Simulation summary

Crystal, Case, Theory, Remark, Result
Al at the Σ11 (113)[1-10] STGB of Ir (fcc), "substituting for Ir, 1.17 solute atoms per nm²", r²SCAN + Landauer transport, this method missed its lab check on pure metals' clean boundaries; may not be converged, change in specific resistance relative to the clean grain boundary 0.074 fΩ m²; RA product 0.358 fΩ m²; mean electron reflectance 42.2 %; Landauer conductance per unit area 1.178 ×10¹⁵ S/m²
H-doped (10-11)[1-210] symmetric tilt grain boundary in hcp Ru, "interstitial, 7.6 solute atoms per nm²", r²SCAN + Landauer transport, this method missed its lab check on pure metals' clean boundaries, change in specific resistance relative to the clean grain boundary 0.077 fΩ m²; RA product 0.361 fΩ m²; mean electron reflectance 37.0 %; Landauer conductance per unit area 1.024 ×10¹⁵ S/m²
S at the Σ7 (111) twist grain boundary in fcc Cu, "substituting for Cu, 0.86 solute atoms per nm²", r²SCAN + Landauer transport, this method missed its lab check on pure metals' clean boundaries; the solute changed the boundary's structure; may not be converged, change in specific resistance relative to the clean grain boundary 0.066 fΩ m²; RA product 0.170 fΩ m²; mean electron reflectance 16.0 %; Landauer conductance per unit area 0.9384 ×10¹⁵ S/m²
"interstitial O solute atom at the Σ27 asymmetric grain boundary of bcc Mo, (1 -4 1)/(-11 -4 5), 35.4°", "site ranked 3 of 87 from the most stable by a learned potential, 0.79 solute atoms per nm²", r²SCAN + Landauer transport, this method missed its lab check on pure metals' clean boundaries, change in specific resistance relative to the clean grain boundary 0.017 fΩ m²; RA product 0.962 fΩ m²; ⟨R⟩ for electrons impinging from the (1 -4 1) grain 54.3 %; ⟨R⟩ for electrons impinging from the (-11 -4 5) grain 53.6 %; Landauer conductance per unit area 0.5612 ×10¹⁵ S/m²